Computed values

rev-vdW-DF2//r2SCAN+rVV10 run on 4H-SiC(000-1), with one H on each top C atom, etch step (*Si)3CH + OH(g) → (*Si)3C• + H2O(g) (OH• taking H), 0.98 nm² cell (remark: r2SCAN+rVV10 missed its lab check on barriers; no saddle was found; on the hexagonally stacked one of this polytype's two terraces; semilocal DFT tends to lower or remove radicals' barriers) finished: highest overall barrier between any state and a later state, with the desorption step counted = 0.32 eV